Simulation summary

With PET-OMat-S+D3(BJ) (machine-learned potential), we obtain for a neutral vacant Zn site in MgCd2ZnSe4 (P-42m, No. 111) (32-atom supercell, elemental reference states) a formation energy E_f of 3.41 eV.

With DFT-PBEsol, we obtain for a neutral interstitial H atom in Y3Sb (P1, No. 1) (Y-rich environment, 32 atoms per supercell) a formation energy E_f of -1.15 eV.

Calculations on a neutral vacant Si site (site 13 of 13) in GeSi13 (Cm, No. 8) (Ge-rich environment, 28 atoms per supercell) with PET-OMAD-S (machine-learned potential) yield a formation energy E_f of 3.14 eV.

Calculations on a neutral vacant Hf site in Hf3Ta2Ga3 (P-31m, No. 162) (48-atom supercell, elemental reference states) with DFT-PBEsol yield a formation energy E_f of 4.28 eV.

Calculations on a neutral Na vacancy in NaPoSe2 (I41/amd) (32-atom cell, from the pure elements) with DFT-r2SCAN (remark: doubtful) yield a formation energy E_f of 2.54 eV.

With GAM, we obtain for a neutral vacant Ga site (4-fold site) in Ca2Pd4Ga3Sn (P-4m2, No. 115) (30-atom supercell, elemental reference states) (remark: doubtful: it includes the strain energy of another functional's geometry) a formation energy E_f of 1.04 eV.

Calculations on a neutral vacant Ga site in Sc4Ru2NiGa (R-3m, No. 166) (32-atom supercell, elemental reference states) with PET-OMat-S (machine-learned potential) yield a formation energy E_f of 1.42 eV.

Calculations on a neutral interstitial H atom in Ga3Al5P2As6 (R3m, No. 160) (48-atom supercell, elemental reference states) with r2SCAN+D3(BJ)-ATM yield a formation energy E_f of 1.80 eV.

Calculations on a neutral interstitial H atom in Mg3Zr (P4/mmm, No. 123) (Zr-rich environment, 32 atoms per supercell) with r2SCAN-L (remark: doubtful: it includes the strain energy of another functional's geometry) yield a formation energy E_f of -0.71 eV.

Calculations on a neutral Ru-on-Cu antisite (site 3 of 3) in RuCu3Zn4 (P4/mmm) (32-atom cell, from the pure elements) with r2SCAN+SOC (remark: doubtful: it includes the strain energy of another functional's geometry) yield a formation energy E_f of 0.55 eV.

Calculations on neutral Al on the Ga site in In2GaAlN4 (P-42m, No. 111) (32-atom supercell, elemental reference states) with DFT-PBEsol yield a formation energy E_f of -1.71 eV.

Calculations on a neutral vacant S site (site 1 of 2) in Zn6S3Se2Te (C222, No. 21) (24-atom supercell, elemental reference states) with DFT-HSE06 yield a formation energy E_f of 3.82 eV.

Calculations on a neutral vacant Ru site (site 2 of 3) in Sc4Ru3Pd (P4/mmm, No. 123) (32-atom supercell, elemental reference states) with DFT-HSE06 (remark: doubtful: it includes the strain energy of another functional's geometry) yield a formation energy E_f of 1.21 eV.

With BLYP, we obtain for a neutral interstitial N atom in Pd9Au2Ag (P4/mmm, No. 123) (24-atom supercell, elemental reference states) (remark: doubtful: it includes the strain energy of another functional's geometry) a formation energy E_f of 3.64 eV.

Calculations on a neutral H interstitial in TaIr7 (Fm-3m) (32-atom cell, Ir-rich) with DFT-PBEsol yield a formation energy E_f of 0.64 eV.

With MACE-MPA-0 (machine-learned potential), we obtain for neutral Pt on the Si site (site 3 of 3) in Y2Ir3PtSi4 (P-4m2, No. 115) (30-atom supercell, elemental reference states) a formation energy E_f of 1.74 eV.